Calculated properties

Calculations on an O vacancy adjacent to a substitutional F impurity at the O site (VO–FO) in hexagonal lanthanum oxide (space group P-3m1) (charge -1, spin 1, on the O site with 6 La at a mean 2.73 Å and the O site with 4 La at a mean 2.39 Å, about Cs symmetry, nucleus: La with 7 O at 2.32 to 2.75 Å, 6.62 Å from the atom with the most spin, mean of 2 alike) with HSE (remark: hardly checked against measurements for such a metal; the orbital term is left out, and may be large; the isotropic part lacks core polarization) yield a lanthanum-139 principal hyperfine constant closest to zero of 7.91 MHz, an intermediate-magnitude principal value of the ¹³⁹La hyperfine tensor of 8.31 MHz and a largest-magnitude principal value of the ¹³⁹La hyperfine tensor of 8.41 MHz.